Simulation summary

| Formula | System | Theory | Remark | Molecular adsorption energy (negative if bound) [eV] |
|---|---|---|---|---|
| HfO2 (amorphous, 6.7 surface F per nm²) | MoCl5 adsorbed on a full inhibitor layer of butanethiol (bound by BuSH + F* → C4H9S* + HF; 4.2 per nm²), less one molecule per cell,, 1.19 nm² surface unit cell | rev-vdW-DF2//r²SCAN+rVV10 | not checked against measurements; one patch of a glass that a learned potential made; the slab has a lower form | -0.90 |
| bare Ru(0001) | H2O adsorbed on a full inhibitor layer of 1,3-dimethylimidazol-2-ylidene (bound by IMe → C5H7N2* + ½ H2; 3.8 per nm²), 1.57 nm² cell | rev-vdW-DF2//r²SCAN+rVV10 | r2SCAN+rVV10 missed its lab check on layers' densities and losses | -0.44 |
| clean Cu(111) surface | H2O adsorbed on a full inhibitor layer of butyl(dimethylamino)dimethylsilane (bound by SiMe2(nBu)(NMe2) → SiC8H20N* + ½ H2; 1.3 per nm²), 1.48 nm² surface unit cell | RPBE//r²SCAN+rVV10 | r2SCAN+rVV10 missed its lab check on layers' densities and losses | -0.07 |
| amorphous SiO2 film surface with an areal OH density of 4.1/nm² | triisobutylaluminium adsorbed on a full inhibitor layer of (dimethylamino)trimethylsilane (bound by SiMe3(NMe2) + H* → SiC3H9* + C2H7N; 2.8 per nm²), 1.45 nm² surface unit cell | HSE06-D3(BJ)//r²SCAN+rVV10 | not checked against measurements; one patch of a glass that a learned potential made; the slab has a lower form | -0.81 |
| bare TiN(100) surface | (1,3-cyclohexadiene)(p-cymene)ruthenium adsorbed on a full inhibitor layer of bis(dimethylamino)dimethylsilane (bound by SiMe2(NMe2)2 → SiC4H12N* + C2H6N*; 1.1 per nm²), 1.78 nm² surface unit cell | r²SCAN+rVV10 | not checked against measurements | -0.84 |
| bare W(110) | H2 adsorbed on a full inhibitor layer of methanethiol (bound by MeSH → CH3S* + ½ H2; 8.1 per nm²), 1.48 nm² cell | r²SCAN+rVV10 | this method missed its lab check on layers' densities and losses | -0.06 |
| clean Mo(110) surface | MoCl5 adsorbed on a full inhibitor layer of thiophene (bound by thiophene → C4H4S*; 2.6 per nm²), 1.54 nm² surface unit cell | optB88-vdW//r²SCAN+rVV10 | not checked against measurements | -2.24 |
| amorphous Al2O3 with 7.2 OH per nm² | bis(acetylacetonato)dicarbonylruthenium adsorbed, 2.22 nm² cell | optB88-vdW//r²SCAN+rVV10 | not checked against measurements; one patch of a glass that a learned potential made; the slab has a lower form | -1.66 |